First-principles data

Q: What does DFT (PBEsol) give for Mg substituting for In in rock-salt InN (Fm-3m) (6.25% Mg)?
A: The average DOS within approximately ±0.4 eV of the Fermi level is 0.351 states/eV per atom.

Q: What does DFT (PBEsol) give for In substituting for Si in Rh2CuSi (P4/mmm) (1 in 8)?
A: The average DOS within approximately ±0.4 eV of the Fermi level is 0.567 states/eV per atom.

Task: estimate the LAK result for a gallium-on-tin substitution (Ga_Sn) in InSnSb (P3m1) (doped with 11.1% gallium).
Answer: average DOS within approximately ±0.4 eV of the Fermi level 0.399 states/eV per atom

Q: What does DFT (PBEsol) give for BaSr2Zn (C2/m)?
A: The average DOS within approximately ±0.4 eV of the Fermi level is 1.005 states/eV per atom.

Q: What does DFT (PBEsol) give for MgSc2Zn (P4/mmm)?
A: The average DOS within approximately ±0.4 eV of the Fermi level is 0.940 states/eV per atom.

Q: What does DFT-LDA give for Sr3AuIn3Ge2 (P31m)?
A: The average DOS within approximately ±0.4 eV of the Fermi level is 0.268 states/eV per atom.

Q: What does r2SCAN+SOC give for zeta′-Au5Sn?
A: The average DOS within approximately ±0.4 eV of the Fermi level is 0.274 states/eV per atom.

Task: estimate the DFT (PBEsol) result for a bismuth-on-cobalt substitution (Bi_Co) in fct CoPt (1/16 substitution).
Answer: average DOS within approximately ±0.4 eV of the Fermi level 1.124 states/eV per atom, spin polarization near the Fermi level -60.14 % and maximum site-projected spin moment 1.935 μB

Q: What does r2SCAN+rVV10 give for HfZrGe2As2 (P4mm)?
A: The average DOS within approximately ±0.4 eV of the Fermi level is 0.304 states/eV per atom.

Q: What does HSEsol give for MoCrP4 (Cm)?
A: The average DOS within approximately ±0.4 eV of the Fermi level is 0.130 states/eV per atom.

Q: What does HSE06 hybrid DFT give for an antimony-on-germanium substitution (Sb_Ge) (next to 5 Ge, 2 Nb and 3 Ti) in TiNb2Ge6 (C222) (1/24 substitution)?
A: The average DOS within approximately ±0.4 eV of the Fermi level is 0.273 states/eV per atom.

Task: estimate the HSE06 hybrid DFT result for Ni3Ge2 (P2/c).
Answer: average DOS within approximately ±0.4 eV of the Fermi level 0.335 states/eV per atom

Q: What does r2SCAN meta-GGA give for a phosphorus-on-antimony substitution (P_Sb) in CdSb2 (P-3m1) (1/18 substitution)?
A: The average DOS within approximately ±0.4 eV of the Fermi level is 0.414 states/eV per atom.

Q: What does rVV10 give for a neutral Li interstitial in VSn4S5Se5 (P3m1) (45-atom cell)?
A: The average DOS within approximately ±0.4 eV of the Fermi level is 0.325 states/eV per atom and the spin polarization near the Fermi level is 46.79 %.

Task: estimate the r2SCAN meta-GGA result for a titanium-on-zirconium substitution (Ti_Zr) in ScZr4 (C2/m) (1/24 substitution).
Answer: average DOS within approximately ±0.4 eV of the Fermi level 1.390 states/eV per atom

Q: What does BLYP give for a neutral nitrogen interstitial defect (N_i) in Pt2PdSi4 (R-3m) (simulation box of 28 atoms)?
A: The average DOS within approximately ±0.4 eV of the Fermi level is 0.329 states/eV per atom.

Q: What does HSE12 give for HfPdSn (P63mc)?
A: The average DOS within approximately ±0.4 eV of the Fermi level is 0.160 states/eV per atom.

Q: What does r2SCAN meta-GGA give for MnFeCo2 (P4/mmm)?
A: The average DOS within approximately ±0.4 eV of the Fermi level is 0.498 states/eV per atom, the spin polarization near the Fermi level is 22.29 % and the maximum site-projected spin moment is 3.169 μB.

Q: What does r2SCAN meta-GGA give for an indium-on-molybdenum substitution (In_Mo) (site 2 of 2) in Mo2Si5C7 (R3m) (doped with 25% indium)?
A: The average DOS within approximately ±0.4 eV of the Fermi level is 0.209 states/eV per atom.

Task: estimate the rVV10 result for a tin-on-tellurium substitution (Sn_Te) in CdI2-type TiTe2 (1/18 substitution).
Answer: average DOS within approximately ±0.4 eV of the Fermi level 0.647 states/eV per atom

Task: estimate the r2SCAN+rVV10 result for Sc2AsSb (P4/mmm).
Answer: average DOS within approximately ±0.4 eV of the Fermi level 0.134 states/eV per atom

Q: What does DFT-LDA give for a selenium-on-sulfur substitution (Se_S) in TiS (P6_3/mmc) (doped with 12.5% selenium)?
A: The average DOS within approximately ±0.4 eV of the Fermi level is 0.556 states/eV per atom.

Q: What does DFT (PBEsol) give for Sc4Co3Ga (P4/mmm)?
A: The average DOS within approximately ±0.4 eV of the Fermi level is 0.545 states/eV per atom, the spin polarization near the Fermi level is 11.04 % and the maximum site-projected spin moment is 0.426 μB.

Q: What does r2SCAN meta-GGA give for Ga substituting for Al in ScZrNi4Al2 (P-6m2) (25% Ga) (remark: doubtful: differences from other cells or methods may come from unequal k-meshes, smearings or other settings)?
A: The average DOS within approximately ±0.4 eV of the Fermi level is 0.616 states/eV per atom.

Q: What does r2SCAN meta-GGA give for a nickel-on-iridium substitution (Ni_Ir) in LaTa2Ir2 (I4/mmm) (doped with 5.56% nickel)?
A: The average DOS within approximately ±0.4 eV of the Fermi level is 0.602 states/eV per atom.

Task: estimate the r2SCAN meta-GGA result for B2 WMo.
Answer: average DOS within approximately ±0.4 eV of the Fermi level 0.482 states/eV per atom

Q: What does mBEEF give for a silver-on-aluminum substitution (Ag_Al) in D03 Fe3Al (doped with 25% silver)?
A: The average DOS within approximately ±0.4 eV of the Fermi level is 0.799 states/eV per atom, the spin polarization near the Fermi level is -55.35 %, the total spin moment per cell is 30.33 μB and the maximum site-projected spin moment is 2.641 μB.

Q: What does r2SCAN meta-GGA give for a neutral Nb-on-Ta antisite (next to 8 Nb) in Ta3Nb2 (I4/mmm) (25-atom cell)?
A: The average DOS within approximately ±0.4 eV of the Fermi level is 1.322 states/eV per atom.

Q: What does r2SCAN+SOC give for a neutral palladium vacancy (V_Pd) in Ba2Sr2Pd (P4/mmm) (simulation box of 30 atoms)?
A: The average DOS within approximately ±0.4 eV of the Fermi level is 0.878 states/eV per atom.

Q: What does mTASK give for a neutral carbon vacancy (V_C) (next to 4 Hf and 2 Ti) in HfTi4C5 (I4/mmm) (simulation box of 50 atoms)?
A: The average DOS within approximately ±0.4 eV of the Fermi level is 0.121 states/eV per atom.

Q: What does r2SCAN meta-GGA give for a neutral P vacancy in Y2InP (R-3m) (28-atom cell)?
A: The average DOS within approximately ±0.4 eV of the Fermi level is 0.489 states/eV per atom.

Q: What does HSE12s give for Al substituting for Ga in Ba2Au6ZnGa (R-3m) (1 in 4)?
A: The average DOS within approximately ±0.4 eV of the Fermi level is 0.376 states/eV per atom.